First-principles data

trigonal intermetallic MnCo2 (P-3m1) by LDA → formation energy 0.00 eV/atom
Sc3CoC4 (Immm), (100) surface, 5.1 Å film by PBEsol → work function 3.92 eV
hexagonal InS (indium monosulfide) (P63/mmc), two-dimensional crystal, 4 layers thick by PBE0@PBE → calculated band gap 2.42 eV; vs experiment: bulk InS (orthorhombic, Pnnm): band gap = 1.9 eV
orthorhombic lead hafnium sulfide PbHfS3 (Pnma), (010) facet, slab thickness = 3.8 Å by PBE → mean distance to the nearest neighbour 2.453 Å, distance between the film's outermost nuclei 2.959 Å, shortest distance between two atoms 2.366 Å
MnNiAl (P63/mmc), (11-20) surface, 8.3 Å film by PBE → mean distance to the nearest neighbour 2.446 Å, distance between the film's outermost nuclei 6.472 Å, shortest distance between two atoms 2.352 Å
trigonal AlGaPSb (P3m1), (11-20) facet, slab thickness = 8.2 Å by PBEsol+D3(BJ) → electron affinity 3.90 eV
trigonal BaSi2 (P-3m1), (11-20) surface, 10.1 Å film by RPBE+D3 → density of states within about 0.2 eV of the Fermi level 0.315 states/eV per atom
tetragonal indium gallium aluminum phosphide In2GaAlP4 (I-4), neutral Al vacancy, 32 atoms per supercell by r2SCAN+D3(BJ) → calculated widest gap near the Fermi level 1.637 eV, calculated gap between filled and empty levels 0.000 eV; vs experiment: undoped Al0.25Ga0.25In0.5P (alloy, F-43m): band gap = 2.25 eV (disordered alloy, at direct-indirect crossover composition)
tetragonal tantalum vanadium tungsten silicide TaVWSi6 (I4mm) by MACE-MPA-0 (machine-learned potential) → lowest optical phonon at the zone centre (negative if imaginary) 95.94 cm⁻¹
hexagonal titanium molybdenum nitride TiMoN2 (P63/mmc) by PBEsol → lattice constant a 2.833 Å, lattice constant c 11.09 Å
rhombohedral BiSbSe2Te (R3m), two-dimensional crystal, 2 layers thick by r2SCAN+D4 → calculated band gap 0.80 eV; vs experiment: bulk BiSbSe2Te (phase not stated): band gap = 0.3 eV (single crystal, approximate, bulk gap of topological insulator)
ZrN (zirconium nitride), thin film exposing the (10-10) face, ≈8 Å thick, N → C substitution at the outermost N sites by LDA → density of states within about 0.2 eV of the Fermi level 0.344 states/eV per atom
trigonal indium gallium nitride InGa2N3 (P3m1), Zn dopant on a Ga site (site 3 of 4), substitution level 1/12 by PBEsol → lattice constant a 3.292 Å, lattice constant c 16.26 Å, mean distance from the doped site to its 4 nearest neighbours 2.051 Å, change in volume per atom 0.191 %
orthorhombic TiZrPbSnO6 (Pmm2) by LDA → hole mass (harmonic mean over directions) 0.483 m_e
monoclinic NbAlAs2Br2 (Pm), two-dimensional crystal, 1-layer by PBE+D3(BJ) (remark: doubtful) → ionization energy 5.34 eV
hexagonal potassium mercury arsenide KHgAs (P63/mmc), neutral As vacancy, 24-atom supercell, elemental reference states by PBEsol → formation energy 1.42 eV
trigonal ordered Sn0.5Ge0.5 (P3m1) by PBEsol → volume 28.8 Å³/atom
monoclinic Hf3C2N (C2/m), (100) facet, slab thickness = 20.5 Å by PBE → density of states within about 0.2 eV of the Fermi level 0.184 states/eV per atom
InGaAsBi (R3m), (11-20) surface, 6.6 Å film by PBEsol → surface energy 0.48 J/m2
rhombohedral Zn3GeO4 (R3m), (11-20) facet, slab thickness = 5.1 Å by PBE → calculated band gap 1.39 eV
orthorhombic intermetallic IrNi2Cu (Pmmm), (110) facet, slab thickness = 8.5 Å by PBE → surface energy 1.87 J/m2
rhombohedral ordered KCl0.5I0.5 (R-3m), (11-20) facet, slab thickness = 6.8 Å by HSE06@PBE → calculated band gap 4.57 eV
vacancy-ordered double perovskite cesium hexabromostannate, (111) facet, slab thickness = 12.5 Å by PBEsol → surface energy 0.07 J/m2
orthorhombic AlTaO4 (aluminum tantalate) (Pbcn) by HSE06@PBE → calculated band gap 5.31 eV
rhombohedral InSbSeTe2 (R3m), two-dimensional crystal, 1-layer by LDA+SOC (remark: doubtful) → electron affinity 4.56 eV
iron nickel boride FeNiB, thin film exposing the (010) face, ~8 Å thick ({100} of the parent tetragonal lattice), outermost Fe replaced by Pd by PBE → net magnetic moment 0.44 μB/atom
SnGeO4 (P21/c), (001) surface, 5.0 Å film by HSE06@PBE → electron affinity 6.37 eV
Ge2PBr, neutral Br vacancy in a sheet, supercell of 32 atoms at an in-plane biaxial strain of +2% by PW91 (remark: doubtful) → work function 5.06 eV
Cd2Hg2Mg3ZnSe8 (Cm) by PET-MAD-S 1.6 (machine-learned potential) → shear modulus (Hill average) 16.86 GPa, Young's modulus (Hill average) 45.33 GPa, highest zone-centre vibration of the computed cell 295.1 cm⁻¹, energy of mixing from CdHgZn2Se4 and CdHgMg2Se4 in the Pmm2 structure 1.886 meV/atom
WMoS2Se2 (Cm), sheet, 2 layers by HSE06@PBE (remark: doubtful) → ionization energy 5.28 eV
monoclinic Ge2SiN4 (Pm), In dopant on a Ge site (site 3 of 4), substitution level 1/12 by LDA (remark: doubtful: the moment doesn't fit the electron count, so bands are partly filled on this k-mesh) → calculated widest gap near the Fermi level 2.426 eV, calculated gap between filled and empty levels 0.000 eV
orthorhombic Mo3TiCN (Imm2) by MACE-MPA-0 (machine-learned potential) → shear modulus (Hill average) 79.19 GPa, Young's modulus (Hill average) 210.8 GPa